Computed values

Task: estimate the r2SCAN+rVV10 result for the band of the symmetric N-H stretch of weakly hydrogen-bonded NH2 bonded to Si (4 modes per cell) at the reacting site before the step N-MoF5* + N2H4 → N-MoF4(NHNH2)* + HF (earlier: MoF6 binds at N-H and loses F as HF; one surface proton had also moved) on β-Si3N4(0001) with NH2 and NH coverages of 6.0 and 6.0 nm⁻² (slab model with a cell area of 1.5 nm²) (remark: such values missed their lab check in r2SCAN+rVV10).
Answer: intensity-weighted average harmonic wavenumber 3519 cm^-1 and harmonic vibrational frequency upon H-to-D isotopic substitution 2545 cm^-1

Task: estimate the r²SCAN result for a freestanding (010) thin film (t = 1.17 nm) of nickel monosilicide (space group Pnma) (conduction along [100] at 300 K, 7 atomic planes thick) (remark: not checked against measurements).
Answer: conductance per unit width in the ballistic limit (Fermi energy shifted by -0.2 eV) 9.39 G₀/nm, conductance per unit width in the ballistic limit (Fermi energy shifted by -0.1 eV) 9.22 G₀/nm, conductance per unit width in the ballistic limit (Fermi energy shifted by +0.1 eV) 9.43 G₀/nm and conductance per unit width in the ballistic limit (Fermi energy shifted by +0.2 eV) 9.13 G₀/nm

Task: estimate the HSE06 ΔSCF on r2SCAN+rVV10 geometries result for a Si atom (bonded to 3 Cl and Si) of intact adsorbed Si2Cl6 on bare Si(100) in the p(2×2) buckled-dimer reconstruction (adsorbate coverage of 0.85 per nm²) (remark: its lab check passed, but had no case like this; at best metastable, as a reacted form is lower; less sure, as electrons probably drifted into a level that the hole pulls down).
Answer: binding energy Eb of the silicon 2p3/2 level with respect to the vacuum level of the surface without adsorbates (calibrated to one measured line) 107.24 eV and Si 2p3/2 binding energy shift relative to the substrate peak 2.95 eV

Task: estimate the ωB97M-V/SMD//B3LYP-D4 result for the transition state in the aqueous oxidation of the Si-Si bond of SiH3-SiH3 (a cluster model of silicon) by H2O2 with HF (3 further explicit waters, etchant at 1 mol/L, its parts already together, one-step oxidation; at this point: 2 Si-O bonds form, Si-Si breaks, O-O breaks and 4 H transfers).
Answer: Wiberg bond index of the Si–Si bond to the leaving group 0.74, charge of the central Si in Knizia's intrinsic atomic orbital scheme 0.64 e, intrinsic atomic orbital (IAO) charge of the departing silicon 0.33 e and Wiberg bond index of the forming Si–O bond 0.44

Q: What does r²SCAN give for O_i defect in amorphous In-Ga oxide, cation ratio In:Ga = 1:2 (Fermi level at the CBM, chemical potential set by ½O2, site forming a peroxide-type O–O dimer in the 0 charge state, with Ga neighbors at 1.88 and 2.12 Å from one atom and 2.00 and 2.01 Å from the other) (remark: a learned potential made the glass; not checked against measurements, and a related check on crystals missed; one site in one model)?
A: The E^f (q = 0) is 0.90 eV.

Q: What does r2SCAN ΔSCF on r2SCAN+rVV10 geometries give for an N atom (in C10H31N5Ta; bonded to H, 2 C and Ta) of reacted Ta(NMe2)5 (turned into C10H31N5Ta (with H from the slab, on O)) on a-SiO2 with OH coverage of 4.1 nm⁻² (adsorbate coverage of 0.69 per nm²) (remark: its lab check passed, but had no case like this; one small patch, and a learned potential made the glass; the surface is metastable, as it has a lower form; other products may be lower)?
A: The binding energy Eb of the nitrogen 1s level with respect to the vacuum level of the surface without adsorbates (calibrated to one measured line) is 404.93 eV.

Task: estimate the RPBE//rev-vdW-DF2 result for atomic nitrogen on the (0001) surface of ruthenium precovered with 1.9 ethylcyclopentadienyl groups per square nanometer (periodic surface cell of 1.59 square nanometres) (remark: the same calculation in rev-vdW-DF2 missed its lab check on clean surfaces; the clean surface's cell may differ in width).
Answer: ΔΔE_ads vs. clean surface (positive = weaker binding) -0.08 eV

Q: What does ωB97X-D3(BJ) give for gaseous HfF(NH3)⁺ (singlet, cation of: amminefluorohafnium)?
A: The distance between Hf and F is 1.855 Å, the distance between Hf and N is 2.304 Å and the θ(F–Hf–N) is 145 °.

Q: What does HSE06 give for a Mo interstitial in monoclinic hafnia (space group P2_1/c) (charge +3, spin 1/2, about C1 symmetry, nucleus: Mo with 7 O at 2.03 to 2.29 Å and 1 Hf at 2.50 Å, part of the defect and with the most spin)?
A: The local spin population from Voronoi analysis is 0.709 electrons, the local s-channel spin population (PAW-sphere projection) is 0.004 electrons, the integrated p spin density inside the atomic PAW sphere is 0.004 electrons and the d-projected spin magnetization within the atom's PAW sphere is 0.616 electrons.

Task: estimate the r2SCAN+rVV10 result for a 2-atom Co cluster on θ-TaN(0001) with a full layer of NH in the sites of the next N (minimum-energy configuration found, non-reacted with the surface) (remark: this method missed its lab check; rests on an intact structure that is metastable against reacting with the surface; the program warned about an electronic state; the slab's magnetism may be an artefact; an idealized termination).
Answer: energy per atom to break the cluster up completely into isolated adatoms on the surface -0.38 eV, ΔE for detaching one adatom to infinite separation on the surface -0.76 eV and per-atom atomization energy of the supported cluster, to free atoms and the bare surface 2.57 eV

Task: estimate the r2SCAN+rVV10 result for a free-standing (110) film of 8 cation layers cut from cubic (fluorite, Fm-3m) CeO2 (with 1 × (O replaced by 2 Cl) on each face per 42 Å² cell) (remark: the same calculation in HSE06 missed its lab check; the k-mesh can miss a band edge).
Answer: IP (bulk VBM, average of both sides) 8.66 eV

Q: What does ωB97M-V/C-PCM//B3LYP-D4 give for the aqueous cleavage of the Si-O bond of Si(CH3)3-OSi(CH3)2(OSi(CH3)3) by OH⁻ (3 additional explicit water molecules, 1 M etchant, associative mechanism) (remark: this method missed its lab check)?
A: The Gibbs free energy of association of the separated reactants into the reactant complex at 25 °C is 42.3 kJ mol⁻¹, the ΔG of TS1 for Si-O bond formation at 25 °C with respect to the separate reactants is 77.3 kJ mol⁻¹, the ΔG(separated reactants → intermediate adduct) at 25 °C is 72.4 kJ mol⁻¹, the ΔG_TS2 relative to the free reactants (Si-O breaking, T = 25 °C) is 85.7 kJ mol⁻¹ and the Gibbs free energy of the product complex relative to the separated reactants at 25 °C is 23.6 kJ mol⁻¹.

Q: What does scalar-relativistic Hartree-Fock give for a pair of neutral P and Ir atoms in vacuum (lowest electronic state found, relative to the separated-atom limit) (remark: not checked against measurements)?
A: The energy relative to the separated atoms at R = 0.6 Å is 899.5 eV, the energy relative to the separated atoms at R = 0.7 Å is 532.8 eV and the energy relative to the separated atoms at R = 0.8 Å is 326.9 eV.

Q: What does LAK on r2SCAN geometries give for an In atom (neighbours O at 2.11, 2.18, 2.18, 2.22, 2.23 and 2.26 Å; nearest metal Ga at 3.06 Å; 4.13 Å from the defect) at interstitial H (charge 0; as H on metal; nearest metals Zn at 1.7 Å, Zn at 1.9 Å, Zn at 2.7 Å, In at 2.8 Å and Zn at 2.8 Å) in amorphous In-Ga-Zn oxide (In:Ga:Zn = 1:3:2) (remark: a learned potential made the glass; this form is never the stable one in HSE06)?
A: The l = 0 component of the spin population in the atom's PAW augmentation sphere is -0.001 electrons, the p component of the local spin magnetization in the PAW sphere is 0.000 electrons and the local d spin magnetization in the PAW sphere is 0.001 electrons.

Task: estimate the r2SCAN+rVV10//rev-vdW-DF2 result for the reaction 6 AlH3(N(CH3)3)(g) + Ru(CO)4(g) → RuAl6(s) + 6 N(CH3)3(g) + 4 CO(g) + 9 H2(g) (remark: this method missed its lab check, putting depositions too far uphill).
Answer: reaction energy from total electronic energies -0.13 eV, thermodynamic driving force as ΔG of reaction at 200 °C, each gas at 1 bar -7.65 eV, thermodynamic driving force as ΔG of reaction at 300 °C, each gas at 1 bar -9.09 eV and thermodynamic driving force as ΔG of reaction at 400 °C, each gas at 1 bar -10.55 eV

Task: estimate the harmonic transition-state theory on rev-vdW-DF2 result for the reaction AlH3(N(CH3)3)* → AlH2(N(CH3)3)* + H* on Al/Ni-terminated NiAl(110) precovered with 12.8 Al per nm² (periodic surface cell of 0.94 square nanometres) (remark: this method missed its lab check on clean surfaces' barriers; may be too fast, as any rise to the separated fragments isn't counted).
Answer: 200 °C forward rate constant, log10(k/s⁻¹) 12.8, 300 °C forward rate constant, log10(k/s⁻¹) 12.9, 400 °C forward rate constant, log10(k/s⁻¹) 13.0 and reactive sticking coefficient at 300 °C (log10) 0.0

Task: estimate the RPBE result for LuGe2 (space group Cmcm) (remark: not checked against measurements).
Answer: a-axis ρ₀λ figure of merit in the constant-mean-free-path approximation 13.4 ×10⁻¹⁶ Ω m², ρλ along the b axis at constant λ 20.4 ×10⁻¹⁶ Ω m², resistivity–mean free path product for transport along c, constant-λ approximation 9.53 ×10⁻¹⁶ Ω m² and (ρ₀λ)_avg, average over transport directions, constant mean free path 13.1 ×10⁻¹⁶ Ω m²

Task: estimate the r2SCAN+rVV10//rev-vdW-DF2 result for the (110) surface of HfSi (space group Pnma) (outer planes as cut: Si/Si/Hf/Hf at depths of 0.0/0.3/0.7/1.2 Å, axes: 6.9 × 3.8 × 5.2 Å) (remark: not checked against measurements).
Answer: work function φ 5.0 eV

Task: estimate the HISS result for the F_O defect in a-Ga-Zn-O (Ga/Zn = 1/1) (parent site O, CN = 4: Ga (1.89 Å), Zn (1.94, 1.97, 2.05 Å)) (remark: a learned potential made the glass; not checked against measurements; one site in one model; includes a lasting rearrangement of the glass).
Answer: O vacancy filling energy relative to ½F2 (q = 0 empty, q = +1 filled, EF at the CBM, negative if exothermic) -3.54 eV and O vacancy filling energy relative to ½F2 (q = +2 empty, q = +1 filled, EF at the CBM, negative if exothermic) -6.24 eV

Q: What does r2SCAN on r2SCAN+rVV10 geometries give for one CO2 molecule in hydrogen-free a-SiOC containing 9 at.% carbon (Si42C10O64 cell) (at one supercell's bottleneck, ringed by 7 Si and 7 O atoms and centred 2.27 Å from the nearest atom of the empty host, with a closest C–O contact of 2.43 Å) (remark: not checked against measurements; the glass is a bond-switching model; for the intact gas, which may also react with the glass)?
A: The permeation barrier (highest point on the lowest-barrier path through the glass, relative to the free gas) is 1.03 eV and the diffusion barrier (highest point on the lowest-barrier path through the glass, relative to the lowest-energy site) is 1.27 eV.

Q: What does DD-r2SCAN give for the vacancy–vacancy complex (V_O–V_Y) in cubic yttria (global-minimum configuration found for each charge state) (remark: a doubtful electronic state; not checked against measurements)?
A: The (3-/2-) triple acceptor level above the valence band is 6.24 eV, the d(ET − EV)/dp, -2/-3 level is 23 meV/GPa and the pressure coefficient of EC − ε(-2/-3) is 6 meV/GPa.

Q: What does HSEsol give for the Zn–Zn complex (Zn_Ga–Zn_Ga) in IGZO (space group P2/m) (cation-ordered structure, lowest-energy configuration for each charge state) (remark: the supercell may bias an open shell's anisotropy; not checked against measurements)?
A: The dE_f/dε for biaxial strain in the (001) plane, tension positive, q = 0 is -66 meV/% and the formation energy change per unit tensile strain under [100] uniaxial stress, defect charge 0 is -18 meV/%.

Task: estimate the r2SCAN-D4//ωB97X-D3(BJ) result for the electron-induced loss of a singly charged chlorine cation from gas-phase WCl2 leaving neutral WCl and 2 free electrons (remark: not checked against measurements; a ground state's spin is unsure).
Answer: minimum energy thermochemically required for the reaction at 0 K 17.58 eV

Task: estimate the r²SCAN result for Al on Hf's site in a stack of amorphous HfO2 between TaN(001) electrodes with 4.8 more O per nm² (in a-HfO2, 9.7 Å from the outermost atomic plane of the electrode at interface 1, coordinated by 7 O, 8.0×10¹³ cm⁻²) (remark: one site in one model; includes a wider rearrangement of the stack; not checked against measurements).
Answer: formation energy with EF pinned to the electrode's Fermi level, against fcc Al and hcp Hf 0.34 eV